Relaxed structures from a DFT study of interstitial Ga near the interface of amorphous Al2O3 on amorphous InGa3Zn2O8

They can include metastable forms and reference structures, such as a clean host or a free molecule. Learned potentials proposed many of the starting structures, and made any amorphous part.

A periodic cell (Al52Ga31In10O158Zn20, charge +3), relaxed in HSE06:
271
Lattice="11 0 0 0 11 0 0 0 25.3497" pbc="T T T"
Ga 8.452 4.076 0.21
O 7.96 9.388 0.157
O 0.291 9.905 0.304
In 2.59 3.945 0.448
O 5.691 7.155 0.622
Zn 3.597 0.69 0.713
Zn 7.645 0.352 0.788
Ga 9.63 9.114 0.934
Ga 5.588 5.231 0.973
Ga 3.503 7.366 0.967
O 3.739 5.502 1.135
O 9.041 5.595 1.101
O 1.574 7.746 1.15
O 5.87 3.189 1.209
In 0.076 6.221 1.206
O 9.017 2.93 1.527
Zn 10.959 2.912 1.623
O 0.352 1.031 1.734
O 2.995 2.316 1.659
O 3.321 10.089 1.711
Zn 1.477 9.693 1.913
O 9.008 10.571 2.137
O 6.299 0.341 2.181
O 0.856 4.486 2.255
O 9.941 7.827 2.272
Ga 6.059 2.084 2.626
O 4.014 7.825 2.725
O 6.04 5.521 2.787
Zn 8.371 6.428 2.767
O 7.295 8.018 3.038
Ga 10.317 0.407 3.152
Zn 8.716 3.633 3.275
Ga 5.678 7.291 3.343
Ga 2.85 2.022 3.449
Ga 3.9 9.862 3.429
In 7.312 10.012 3.484
O 0.399 9.861 3.581
O 4.672 2.536 3.849
O 0.98 6.73 3.793
O 7.32 2.419 3.911
Zn 4.818 4.579 3.907
Ga 10.754 8.089 3.932
Ga 1.301 4.822 4.031
O 2.902 0.344 4.085
Zn 2.837 7.129 4.24
O 10.004 1.877 4.259
O 8.72 5.226 4.27
O 5.456 9.738 4.381
O 1.774 2.965 4.542
O 3.13 5.217 4.633
O 8.665 10.681 4.936
O 2.997 8.898 4.972
O 5.197 7.198 5.146
Zn 1.658 10.326 5.098
Ga 8.308 1.514 5.216
Ga 5.457 2.43 5.574
O 5.912 4.226 5.608
O 10.049 8.012 5.586
O 0.535 4.717 5.763
Zn 10.678 2.954 5.852
Ga 4.644 8.826 5.949
O 6.641 1.141 6.106
In 7.807 4.982 6.167
Zn 4.816 5.842 6.407
O 8.743 2.858 6.491
In 2.432 3.874 6.489
Zn 10.755 6.335 6.568
O 4.008 2.413 6.72
In 9.092 9.532 6.671
O 0.656 10.291 6.688
O 4.535 10.415 6.973
O 7.075 9.14 7.202
O 0.939 2.498 7.422
O 9.184 5.726 7.432
Ga 6.308 10.795 7.374
O 1.341 7.046 7.461
O 6.322 5.954 7.641
Zn 1.525 0.654 7.679
O 3.633 5.056 7.718
O 4.24 8.009 7.737
Ga 0.887 8.747 7.757
O 8.802 0.231 8.06
Ga 4.4 1.892 8.432
O 10.12 8.805 8.387
In 8.002 2.206 8.451
Zn 2.897 6.686 8.647
Ga 3.863 9.739 8.636
O 6.085 1.148 8.682
In 6.172 7.777 8.753
O 3.105 0.695 8.853
Ga 5.442 4.788 8.942
O 2.068 9.398 8.964
O 7.112 3.957 9.124
Ga 0.35 2.717 9.194
Zn 8.756 5.135 9.195
O 9.632 3.214 9.497
O 5.47 9.664 9.617
O 0.211 0.855 9.681
O 4.458 3.253 9.655
Ga 9.5 7.838 9.8
Ga 9.537 10.95 9.763
O 1.596 3.905 9.851
O 4.885 6.264 9.937
O 7.794 7.197 9.919
O 10.156 6.219 10.288
Zn 1.87 10.99 10.295
Zn 6.236 0.246 10.542
O 8.169 1.019 10.546
O 2.296 6.838 10.715
Ga 3.061 3.287 10.84
O 9.71 9.421 10.881
In 0.767 5.361 11.167
O 2.929 9.821 11.363
O 2.375 1.71 11.544
In 9.089 2.672 11.571
Zn 7.638 6.287 11.702
Ga 4.24 6.397 11.678
Ga 2.177 8.299 11.899
O 3.512 4.63 12.045
O 5.229 1.001 12.066
O 10.945 3.506 12.052
O 8.128 4.465 12.173
O 5.909 6.963 12.388
Zn 3.55 0.195 12.535
O 10.171 1.078 12.736
Ga 9.78 8.934 12.666
Ga 0.969 1.497 12.788
O 8.374 7.782 12.927
O 0.554 8.249 12.889
O 3.396 7.478 13.058
O 0.704 5.568 13.265
Ga 6.035 1.889 13.393
O 7.883 2.056 13.52
Ga 6.638 8.269 13.499
O 1.852 0.028 13.562
O 5.938 3.686 13.776
Al 0.103 4.012 13.802
Zn 4.082 4.258 13.795
Al 7.791 4.068 13.852
O 6.628 10.073 13.859
O 1.23 2.69 14.107
Ga 9.053 0.728 14.185
Al 0.723 7.011 14.182
O 9.629 9.956 14.207
O 9.505 3.897 14.604
O 7.501 5.576 14.85
Al 3.673 7.541 14.871
O 4.159 5.757 15.108
O 5.793 7.649 15.126
O 5.485 1.394 15.153
O 10.302 7.288 15.153
O 3.336 9.344 15.174
Al 1.969 10.514 15.209
O 2.024 6.856 15.312
Al 6.426 10.888 15.378
O 3.263 3.491 15.564
Al 5.86 5.834 15.642
Al 8.776 6.538 15.701
Al 9.953 8.994 15.652
O 0.786 4.355 15.812
O 8.102 0.433 15.894
Al 1.543 2.576 15.856
Al 2.446 5.19 15.913
O 2.329 0.99 16.111
O 8.353 8.277 16.113
O 0.553 9.725 16.096
Al 4.805 2.765 16.177
O 10.746 2.016 16.378
Al 9.985 3.71 16.385
O 5.853 4.175 16.532
O 5.737 9.829 16.585
Al 6.662 8.265 16.73
Al 4.058 9.376 16.812
O 9.147 5.303 16.942
O 8.257 2.989 17.002
O 4.03 7.657 17.034
O 6.794 6.43 17.163
Al 7.426 4.529 17.304
Al 8.071 1.333 17.449
O 4.435 1.941 17.666
O 2.426 5.395 17.678
O 2.852 10.19 17.703
Al 1.089 9.649 17.841
Al 2.799 1.062 17.929
O 1.779 2.687 17.866
Al 0.118 1.916 18.136
Al 2.873 7.032 18.184
O 1.347 7.915 18.242
O 6.701 0.666 18.332
O 10.564 3.715 18.272
O 6.998 8.562 18.468
O 10.32 9.243 18.452
O 0.939 0.343 18.592
Al 1.349 4.341 18.639
O 9.407 1.166 18.792
Al 7.361 6.856 18.93
O 7.605 4.857 19.04
Al 9.527 5.045 19.094
Al 5.26 1.601 19.199
O 9.139 6.843 19.197
Al 10.811 7.586 19.194
Al 6.485 10.069 19.363
Al 9.558 10.408 19.479
O 0.262 5.682 19.563
O 4.808 9.399 19.566
O 3.433 1.013 19.706
O 3.595 6.848 19.764
O 6.069 6.449 20.069
O 6.16 2.89 20.153
O 2.264 4.194 20.186
O 0.485 2.132 20.255
O 8.045 10.194 20.253
Al 1.177 0.313 20.444
Ga 9.632 2.206 20.505
Al 6.297 4.714 20.533
O 5.735 0.449 20.583
O 9.394 4.018 20.639
Al 5.033 7.879 20.566
O 2.21 9.868 20.583
Al 3.928 10.525 20.684
O 0.361 7.842 20.841
Al 3.21 5.556 20.874
O 10.504 10.744 20.872
Al 1.542 3.095 21.358
O 4.601 4.612 21.409
Al 0.404 6.072 21.405
Al 6.602 1.72 21.495
O 6.394 8.595 21.482
Al 1.939 8.357 21.593
O 8.412 1.837 21.828
O 2.06 6.403 21.913
O 3.775 8.362 21.854
Al 7.707 9.566 21.884
O 7.295 4.939 22.067
O 1.195 0.662 22.215
Al 9.024 4.658 22.247
O 0.496 4.167 22.277
O 9.868 6.223 22.35
O 2.867 2.572 22.4
O 4.042 10.996 22.5
O 9.258 9.14 22.637
Al 10.805 10.306 22.611
Al 4.354 3.469 22.736
O 7.115 0.001 22.884
O 5.823 2.485 22.865
Al 2.647 0.905 23.103
O 1.048 9.059 23.069
O 5.067 6.401 23.322
Al 9.393 7.56 23.443
Al 8.48 1.099 23.496
Al 6.637 5.817 23.473
Al 4.333 7.935 23.462
Al 5.436 10.785 23.602
O 10.083 0.458 23.871
O 9.38 4.01 23.877
O 7.729 7.148 23.942
Al 0.17 3.982 24.012
O 5.515 9.12 24.135
O 4.235 3.552 24.476
O 3.008 8.038 24.602
O 2.165 0.541 24.709
O 7.641 1.853 24.824
Al 5.841 2.584 24.814
O 6.765 4.629 24.835
O 10.466 7.681 24.833
Al 1.193 8.454 24.778
O 5.159 0.895 24.914
O 1.056 5.153 24.945
O 0.541 2.584 24.982
Al 6.744 8.207 25.054
Al 0.474 0.765 25.258

A periodic cell (Al52Ga31In10O158Zn20, charge +2, net moment 1 μB), relaxed in HSE06:
271
Lattice="11 0 0 0 11 0 0 0 25.3497" pbc="T T T"
Ga 8.391 4.03 0.217
O 7.907 9.372 0.192
O 0.286 9.896 0.292
In 2.553 3.925 0.432
Zn 3.579 0.689 0.691
O 5.622 7.17 0.658
Zn 7.582 0.331 0.755
Ga 9.601 9.097 0.937
Ga 5.548 5.233 0.975
Ga 3.466 7.354 0.974
O 3.697 5.485 1.132
O 8.976 5.558 1.131
O 5.804 3.193 1.202
O 1.532 7.722 1.167
In 0.016 6.205 1.254
O 8.986 2.912 1.554
Zn 10.93 2.887 1.648
O 0.331 1.007 1.73
O 2.96 2.312 1.667
O 3.292 10.11 1.731
Zn 1.453 9.687 1.903
O 8.982 10.558 2.136
O 6.276 0.348 2.192
O 0.789 4.473 2.304
O 9.895 7.819 2.313
Ga 6.038 2.093 2.617
O 3.961 7.824 2.739
O 6.002 5.521 2.792
Zn 8.322 6.435 2.773
Ga 10.293 0.392 3.142
O 7.249 8.019 3.053
Zn 8.681 3.667 3.269
Ga 5.63 7.294 3.339
Ga 3.866 9.874 3.444
Ga 2.826 2.021 3.454
In 7.284 10.013 3.48
O 0.38 9.852 3.587
O 0.949 6.725 3.831
O 7.294 2.437 3.911
O 4.65 2.54 3.852
Zn 4.783 4.578 3.909
Ga 10.727 8.089 3.954
O 2.88 0.354 4.117
Ga 1.273 4.816 4.059
O 9.998 1.856 4.265
O 8.695 5.243 4.285
Zn 2.804 7.131 4.257
O 5.425 9.744 4.392
O 1.759 2.958 4.565
O 3.104 5.216 4.648
O 8.635 10.678 4.935
O 2.961 8.903 4.991
O 5.159 7.204 5.148
Zn 1.622 10.336 5.109
Ga 8.298 1.52 5.198
Ga 5.45 2.438 5.568
O 5.896 4.237 5.611
O 10.046 8.021 5.62
O 0.52 4.707 5.794
Zn 10.682 2.928 5.855
Ga 4.606 8.829 5.956
O 6.632 1.148 6.099
In 7.795 4.982 6.178
Zn 4.8 5.844 6.407
O 8.735 2.862 6.478
In 2.424 3.86 6.509
Zn 10.748 6.332 6.584
O 4.016 2.417 6.735
In 9.094 9.554 6.678
O 0.629 10.297 6.703
O 4.521 10.42 6.983
O 7.079 9.154 7.219
O 0.94 2.484 7.434
O 9.171 5.734 7.442
Ga 6.295 10.8 7.353
O 1.315 7.054 7.498
O 6.31 5.968 7.64
Zn 1.517 0.634 7.728
O 3.623 5.062 7.722
O 4.225 8.019 7.748
Ga 0.87 8.758 7.78
O 8.836 0.249 8.043
Ga 4.417 1.892 8.444
In 8.01 2.199 8.437
O 10.108 8.858 8.438
O 6.101 1.137 8.682
Zn 2.891 6.689 8.664
Ga 3.857 9.748 8.654
In 6.17 7.787 8.757
O 3.12 0.708 8.884
Ga 5.439 4.795 8.934
O 2.056 9.44 8.963
O 7.11 3.957 9.1
Ga 0.354 2.724 9.208
Zn 8.761 5.125 9.2
O 9.626 3.201 9.483
O 5.459 9.652 9.635
O 0.231 0.856 9.683
O 4.471 3.263 9.656
Ga 9.576 10.911 9.737
O 1.612 3.918 9.833
Ga 9.498 7.857 9.842
O 4.864 6.272 9.928
O 7.791 7.22 9.925
Zn 1.886 0.017 10.342
O 10.134 6.218 10.295
Zn 6.263 0.218 10.545
O 8.2 0.97 10.539
O 2.247 6.862 10.697
Ga 3.069 3.3 10.837
O 9.764 9.424 10.925
In 0.775 5.389 11.148
O 2.927 9.818 11.385
O 2.401 1.733 11.572
In 9.093 2.61 11.563
Zn 7.73 6.269 11.706
Ga 4.314 6.375 11.695
O 10.951 3.503 11.948
Ga 2.193 8.284 11.923
O 5.257 1.024 12.028
O 3.521 4.641 12.04
O 8.213 4.449 12.168
O 5.982 6.892 12.377
Zn 3.618 0.173 12.547
Ga 9.827 8.948 12.724
O 10.252 1.115 12.805
Ga 1.052 1.521 12.87
O 8.427 7.779 12.914
O 3.466 7.47 13.021
O 0.597 8.24 12.956
O 0.626 5.571 13.275
Ga 6.085 1.897 13.358
O 7.937 2.052 13.495
Ga 6.678 8.225 13.477
O 1.931 0.06 13.595
Al 0.013 3.994 13.65
O 5.985 3.693 13.709
O 6.55 10.027 13.744
Al 7.825 4.065 13.842
Zn 4.117 4.224 13.779
O 1.227 2.827 14.125
Al 0.718 6.984 14.248
Ga 9.153 0.762 14.267
O 9.681 9.951 14.268
O 9.545 3.883 14.616
O 7.547 5.577 14.815
Al 3.736 7.513 14.836
O 5.472 1.373 15.082
O 4.226 5.737 15.068
O 5.823 7.624 15.091
O 3.362 9.3 15.151
Al 2.017 10.5 15.238
O 2.089 6.794 15.283
O 10.324 7.255 15.257
Al 6.402 10.844 15.263
O 3.305 3.467 15.517
Al 5.916 5.808 15.625
Al 9.986 8.98 15.746
O 8.04 0.389 15.784
Al 8.762 6.515 15.784
Al 1.554 2.578 15.882
Al 2.575 5.166 15.94
O 2.365 0.997 16.093
O 8.35 8.273 16.115
O 0.619 9.705 16.1
O 10.765 1.951 16.238
Al 4.819 2.724 16.16
O 0.9 4.332 16.198
Al 9.946 3.599 16.417
O 5.87 4.144 16.485
O 5.763 9.821 16.517
Al 6.65 8.247 16.724
Al 4.1 9.361 16.782
O 8.199 2.865 16.925
O 9.105 5.192 16.956
O 4.164 7.652 17.047
O 6.846 6.405 17.135
Al 7.412 4.405 17.328
Al 8.052 1.19 17.388
O 4.442 1.954 17.661
O 2.745 5.335 17.683
O 2.918 10.2 17.66
Al 2.812 1.05 17.948
O 1.731 2.593 17.881
Al 1.169 9.602 17.853
Al 0.03 1.726 18.046
Al 3.011 6.999 18.197
O 1.525 7.917 18.23
O 6.657 0.623 18.308
O 9.476 0.696 18.322
O 10.38 3.438 18.297
Al 1.317 4.357 18.309
O 10.388 9.068 18.355
O 6.976 8.547 18.453
O 0.998 0.278 18.613
O 0.212 5.69 18.749
Al 7.369 6.844 18.93
O 7.585 4.785 19.044
Al 9.541 5.051 18.969
Al 10.902 7.421 19.048
Al 5.266 1.569 19.202
O 9.111 6.825 19.23
Al 6.492 10.076 19.351
Al 9.558 10.242 19.374
O 4.84 9.379 19.616
O 3.519 0.973 19.685
O 3.59 6.875 19.842
O 2.017 4.347 20.122
O 6.06 6.437 20.054
O 6.109 2.897 20.154
O 8.053 10.111 20.23
O 0.419 2.023 20.371
Ga 9.493 2.434 20.371
Al 1.067 0.24 20.477
Al 6.26 4.702 20.511
O 5.807 0.446 20.608
Al 5.049 7.866 20.62
O 2.193 9.827 20.569
O 9.613 4.309 20.681
O 0.468 7.497 20.735
Al 3.908 10.492 20.689
O 10.508 10.456 20.812
Al 3.138 5.541 20.861
Al 1.447 3.141 21.263
O 4.523 4.579 21.378
Al 6.628 1.767 21.497
Al 1.944 8.283 21.55
O 6.397 8.534 21.586
Al 0.452 5.993 21.735
O 3.763 8.398 21.874
Al 7.695 9.569 21.878
O 8.37 2.096 21.968
O 7.254 4.953 22.063
O 2.14 6.362 22.077
O 1.122 0.462 22.271
O 2.765 2.519 22.29
Al 8.979 4.688 22.274
O 0.553 4.201 22.372
O 4.02 0.01 22.494
O 9.88 6.226 22.55
Al 10.749 10.22 22.601
Al 4.258 3.406 22.679
O 9.205 9.11 22.692
O 7.142 0.026 22.887
O 5.747 2.465 22.859
O 0.947 8.884 23.033
Al 2.58 0.872 23.062
O 5.016 6.411 23.352
Al 8.476 1.179 23.502
Al 6.579 5.813 23.471
Al 9.317 7.569 23.542
Al 4.291 7.952 23.477
Al 5.435 10.807 23.573
O 10.041 0.439 23.886
O 9.344 4.006 23.908
O 7.663 7.123 24.008
Al 0.117 3.975 24.068
O 5.469 9.147 24.155
O 4.136 3.5 24.43
O 2.973 8.061 24.63
O 2.15 0.565 24.702
Al 5.787 2.592 24.788
O 6.699 4.615 24.832
Al 1.151 8.42 24.783
O 5.166 0.883 24.927
O 7.609 1.891 24.852
O 10.378 7.702 24.939
O 0.512 2.577 25.013
O 0.993 5.158 24.996
Al 6.675 8.213 25.071
Al 0.443 0.747 25.236

A periodic cell (Al52Ga31In10O158Zn20, charge +1), relaxed in HSE06:
271
Lattice="11 0 0 0 11 0 0 0 25.3497" pbc="T T T"
Ga 8.367 4.028 0.219
O 7.855 9.351 0.213
O 0.249 9.889 0.291
In 2.5 3.92 0.457
Zn 3.502 0.687 0.683
O 5.595 7.164 0.71
Zn 7.52 0.297 0.768
Ga 5.508 5.226 0.982
Ga 3.405 7.339 0.997
Ga 9.56 9.084 0.951
O 5.727 3.178 1.209
O 3.656 5.476 1.16
O 8.93 5.555 1.155
O 1.483 7.714 1.18
In 10.968 6.191 1.253
O 8.945 2.912 1.565
O 0.285 0.984 1.733
O 2.901 2.299 1.686
Zn 10.894 2.869 1.654
O 3.244 10.11 1.738
Zn 1.403 9.688 1.905
O 6.24 0.345 2.226
O 8.94 10.542 2.151
O 0.734 4.468 2.332
O 9.861 7.811 2.341
Ga 6.011 2.096 2.626
O 5.971 5.513 2.804
Zn 8.291 6.44 2.798
O 3.912 7.826 2.755
O 7.216 8.016 3.096
Ga 10.251 0.382 3.153
Zn 8.658 3.686 3.272
Ga 5.59 7.291 3.332
Ga 3.825 9.873 3.45
Ga 2.799 2.022 3.475
In 7.254 10.013 3.514
O 0.348 9.848 3.602
O 4.624 2.548 3.866
O 7.266 2.457 3.922
Zn 4.755 4.583 3.928
O 0.925 6.727 3.873
Ga 10.699 8.086 3.976
O 2.85 0.354 4.133
Ga 1.239 4.817 4.079
O 9.979 1.863 4.265
O 8.681 5.249 4.309
Zn 2.781 7.132 4.3
O 5.384 9.743 4.399
O 1.73 2.955 4.59
O 3.075 5.209 4.664
O 8.631 10.691 4.941
O 2.923 8.913 5.016
Zn 1.581 10.345 5.123
Ga 8.285 1.536 5.202
O 5.103 7.211 5.15
Ga 5.452 2.455 5.57
O 5.893 4.256 5.63
O 10.025 8.035 5.649
O 0.505 4.707 5.823
Zn 10.691 2.911 5.866
Ga 4.572 8.843 5.969
O 6.619 1.145 6.082
In 7.799 4.98 6.21
Zn 4.799 5.859 6.428
O 8.734 2.863 6.494
In 2.419 3.875 6.529
Zn 10.739 6.345 6.596
O 4.024 2.445 6.744
In 9.122 9.599 6.708
O 0.577 10.313 6.712
O 4.52 10.438 6.988
O 7.103 9.189 7.227
Ga 6.29 10.818 7.36
O 0.951 2.478 7.451
O 9.176 5.734 7.469
O 1.307 7.081 7.494
O 3.61 5.097 7.736
O 6.312 6.01 7.654
Zn 1.516 0.614 7.774
O 4.221 8.046 7.78
Ga 0.853 8.775 7.798
O 8.885 0.281 8.076
Ga 4.447 1.927 8.449
In 8.05 2.217 8.482
O 10.113 8.898 8.506
O 6.133 1.17 8.678
Zn 2.873 6.71 8.688
Ga 3.867 9.784 8.671
In 6.19 7.83 8.767
O 3.159 0.744 8.897
O 2.045 9.534 8.92
Ga 5.471 4.837 8.954
O 7.138 3.991 9.08
Ga 0.38 2.745 9.226
Zn 8.796 5.123 9.233
O 9.657 3.218 9.525
O 4.506 3.309 9.647
O 5.489 9.702 9.62
O 0.273 0.884 9.72
O 1.626 3.965 9.83
Ga 9.624 10.926 9.771
Ga 9.501 7.927 9.936
O 4.885 6.305 9.961
O 7.783 7.337 9.982
Zn 1.941 0.058 10.375
O 10.063 6.246 10.37
Zn 6.321 0.235 10.548
O 8.242 0.994 10.56
O 2.12 6.932 10.621
Ga 3.099 3.364 10.82
O 9.817 9.483 11.01
In 0.754 5.427 11.15
O 3.006 9.81 11.341
O 2.475 1.775 11.535
In 9.162 2.575 11.657
Zn 7.886 6.301 11.736
Ga 4.483 6.361 11.757
Ga 2.234 8.285 11.896
O 5.362 1.032 12.049
O 0.005 3.534 11.971
O 3.586 4.674 12.036
O 8.26 4.448 12.156
O 6.122 6.876 12.422
Zn 3.726 0.16 12.517
Ga 1.128 1.561 12.827
O 10.344 1.112 12.865
Ga 9.896 9.092 12.856
O 3.54 7.464 12.964
O 8.549 7.827 12.974
O 0.676 8.323 13.002
O 0.653 5.642 13.271
Ga 6.228 1.87 13.39
O 2.027 0.086 13.519
Ga 6.787 8.226 13.523
O 8.068 2.116 13.61
O 6.035 3.674 13.686
Al 0.097 4.05 13.677
O 6.598 10.017 13.749
Al 7.871 4.074 13.834
Zn 4.164 4.151 13.759
O 1.334 2.868 14.073
Al 0.757 7.046 14.27
O 9.773 10.018 14.444
Ga 9.502 0.939 14.593
O 9.604 4.005 14.607
O 7.57 5.586 14.806
Al 3.801 7.493 14.796
O 4.271 5.707 15.02
O 5.556 1.352 15.09
O 5.842 7.607 15.086
O 3.445 9.293 15.074
Al 2.09 10.478 15.14
O 2.156 6.786 15.252
O 10.401 7.271 15.338
Al 6.52 10.835 15.271
O 3.363 3.434 15.497
Al 5.945 5.787 15.616
Al 8.832 6.498 15.736
Al 1.572 2.537 15.83
O 8.1 0.393 15.862
Al 2.631 5.139 15.885
Al 10.04 8.986 15.939
O 2.387 0.966 16.03
O 10.638 1.896 15.954
O 0.767 9.657 16.029
Al 4.874 2.696 16.143
O 0.944 4.293 16.122
O 8.35 8.219 16.092
Al 9.936 3.576 16.383
O 5.905 4.12 16.471
O 5.83 9.809 16.502
Al 6.673 8.212 16.718
Al 4.167 9.352 16.705
O 9.098 5.185 16.942
O 8.22 2.871 16.952
O 4.175 7.649 17.007
O 6.798 6.37 17.164
Al 7.423 4.415 17.346
Al 8.082 1.198 17.437
O 4.46 1.945 17.644
O 2.76 5.317 17.629
O 3.023 10.2 17.616
Al 1.282 9.615 17.747
O 1.715 2.538 17.783
Al 2.842 1.023 17.892
Al 3.017 6.987 18.148
O 10.33 9.074 18.076
O 10.471 3.466 18.189
Al 1.294 4.353 18.205
O 1.552 7.956 18.209
O 6.671 0.624 18.341
O 9.541 0.686 18.319
Al 0.102 1.758 18.36
O 6.962 8.537 18.45
O 1.054 0.198 18.562
O 0.236 5.748 18.567
Al 9.582 5.114 18.903
Al 7.356 6.834 18.921
Al 10.898 7.45 18.916
O 7.623 4.78 19.075
O 9.11 6.888 19.086
Al 5.258 1.559 19.201
Al 9.556 10.178 19.295
Al 6.481 10.055 19.351
O 3.524 0.949 19.646
O 4.835 9.351 19.644
O 3.577 6.819 19.79
O 1.935 4.29 20.043
O 6.056 6.424 20.061
O 0.509 1.917 20.189
Ga 8.998 2.423 20.193
O 6.045 2.902 20.183
O 8.058 10.086 20.212
Al 1.079 0.16 20.438
Al 6.223 4.703 20.536
O 5.782 0.436 20.624
O 0.353 7.52 20.628
Al 5.005 7.826 20.628
O 2.215 9.776 20.588
O 9.855 4.74 20.675
O 10.534 10.327 20.724
Al 3.902 10.489 20.67
Al 3.039 5.496 20.793
Al 1.37 3.062 21.2
O 4.451 4.595 21.386
Al 0.232 5.882 21.48
Al 1.855 8.192 21.524
Al 6.529 1.767 21.557
O 6.356 8.516 21.599
O 1.941 6.278 21.93
O 3.697 8.238 21.884
Al 7.657 9.556 21.869
O 8.239 2.119 22.05
O 7.27 4.935 22.055
O 1.059 0.445 22.229
O 2.728 2.476 22.238
Al 9.019 4.699 22.262
O 0.487 4.041 22.369
O 3.976 10.956 22.488
Al 10.709 10.19 22.555
Al 4.164 3.421 22.691
O 9.896 6.223 22.653
O 9.165 9.102 22.685
O 5.646 2.475 22.891
O 7.082 10.988 22.909
Al 2.527 0.843 23.025
O 0.895 8.852 23.021
O 5.009 6.351 23.429
Al 8.415 1.16 23.527
Al 6.587 5.777 23.481
Al 4.248 7.882 23.49
Al 9.295 7.569 23.561
Al 5.377 10.756 23.588
O 9.995 0.418 23.868
O 9.306 3.997 23.921
O 7.636 7.112 24.023
Al 0.087 3.946 24.057
O 5.408 9.098 24.169
O 4.052 3.487 24.446
O 2.921 8.01 24.635
O 2.095 0.554 24.671
Al 5.717 2.567 24.8
Al 1.102 8.403 24.777
O 5.101 0.85 24.931
O 7.541 1.853 24.884
O 6.669 4.594 24.853
O 0.457 2.559 25.041
O 0.948 5.13 25.013
O 10.325 7.714 24.98
Al 6.633 8.184 25.08
Al 0.389 0.733 25.223
